Calculated properties

LDA gives Hf_V in Sc2VN3 in P-3m1 (1/4 substitution) a cell length a of 3.059 Å, a c-axis lattice parameter of 7.519 Å, an avg. dopant–NN distance (6 neighbors) of 2.153 Å and a per-atom volume change ΔV/V0 of 3.167 %.
As measured, ZnTe (F-43m) has an electron affinity of 3.5 eV (approximate value). HSE06@PBE predicts that the (11-20) surface of wurtzite ZnTe in P63mc (10.7 Å film) has an EA of 2.93 eV.
LDA gives P_O in ZnO (1/18 substitution) a total magnetic moment per cell of 0.994 μ_B and a maximum site-projected spin moment of 0.419 μ_B.
PBEsol predicts that the (001) rock-salt InN surface (slab thickness = 7.0 Å) (remark: doubtful) has a work function of 4.36 eV.
LDA gives a sheet of PbBrI in P3m1 (4-layer) a cleavage energy of 0.14 J m-2.
PET-OMat-S (machine-learned potential) gives CsGa3 in I-4m2 a formation enthalpy of -0.16 eV/atom.
Experiment gives undoped WS2 (2H, P63/mmc) a band gap of 1.35 eV (bulk). HSE06@PBE predicts that V_S^0 in WS2 in P6_3/mmc (-1.5% biaxial strain in the (0001) plane, 24-atom supercell) has a calculated widest band gap in the vicinity of the Fermi level of 1.088 eV and a calculated ε(lowest unoccupied) − ε(highest occupied) of 1.088 eV.
PBE gives the (101) phi-AgIn2 surface in I4/mcm (slab thickness = 8.9 Å) an average distance from each atom to its closest neighbor of 2.915 Å, an extent of the slab's atomic coordinates along the surface normal of 7.578 Å and a separation of the closest pair of atoms of 2.854 Å.
PBE gives the (010) surface of FeCoB2 in Amm2 (8.6 Å film) a density of states within about 0.2 eV of the Fermi energy of 0.807 states/eV per atom, a DOS spin polarization near EF of -53.27 % and a maximum site-projected spin moment of 2.071 μ_B.
PBEsol gives the (100) surface of D022-TiGa3 in I4/mmm (5.7 Å film) a work function of 4.41 eV.
PET-OMat-S (machine-learned potential) predicts that RuCuAl4 in I422 (remark: doubtful: the cell is unstable against strain in DFT) has a K0 of 76 GPa.
SevenNet-l3i5 (machine-learned potential) predicts that Mg2TiSn3O10 in Cm has a K0 of 135 GPa.
r²SCAN predicts that the (11-20) TiCrC2 surface in R-3m (slab thickness = 7.3 Å) has an average distance from each atom to its closest neighbor of 1.973 Å, an extent of the slab's atomic coordinates along the surface normal of 6.037 Å and a separation of the closest pair of atoms of 1.855 Å.
PBEsol gives Sn substituting for In in InAlPAs in R3m (under -1.5% of biaxial strain in the (0001) plane (on the ordered crystal's own axes), 1 in 7) a cell length a of 4.014 Å, a c-axis lattice parameter of 20.38 Å, an avg. dopant–NN distance (4 neighbors) of 2.578 Å and a per-atom volume change ΔV/V0 of 0.598 %.
r²SCAN predicts that the (11-20) Ga2NP surface in P3m1 (slab thickness = 7.0 Å) has an average distance from each atom to its closest neighbor of 1.996 Å, an extent of the slab's atomic coordinates along the surface normal of 6.327 Å and a separation of the closest pair of atoms of 1.850 Å.
r2SCAN+D3(BJ) gives V_P^0 (site 3 of 3) in In3GaAl2P6 in P-4m2 (24-atom supercell) (remark: doubtful) a total magnetic moment per cell of 0.158 μ_B and a maximum site-projected spin moment of 0.014 μ_B.
PBE+D3(BJ) predicts that TaWS4 in Cm has a density of states within about 0.2 eV of the Fermi energy of 0.405 states/eV per atom.
PBEsol gives the (001) surface of TiGeSi in C2/c (8.6 Å film) an average distance from each atom to its closest neighbor of 2.538 Å, an extent of the slab's atomic coordinates along the surface normal of 6.840 Å and a separation of the closest pair of atoms of 2.456 Å.
LDA predicts that BiSbS3 in R3m has a formation enthalpy of -0.43 eV/atom.
PBEsol predicts that the (010) surface of CoNiSi2 in Pmn21 (15.5 Å film) has a work function of 4.97 eV.
r²SCAN predicts that Li2ZrN2 in P-3m1 has a calculated energy gap of 2.13 eV.
r²SCAN gives the (001) rock-salt HfC surface in Fm-3m (slab thickness = 11.6 Å) a density of states within about 0.2 eV of the Fermi energy of 0.127 states/eV per atom.
When ZrO2 (P21/c) is measured, the formation enthalpy is -1100 kJ/mol (monoclinic, 298 K). PBEsol gives baddeleyite (ZrO2) a formation enthalpy of -3.57 eV/atom.
SevenNet-0 (machine-learned potential) predicts that MnCoPtNi in Imma has a K0 of 159 GPa.